Calculated properties

Task: estimate the DFT-r2SCAN result for the Ni7PtSi8(011) surface (space group P-1) (treated as non-magnetic).
Answer: surface energy per unit area 1.82 J/m^2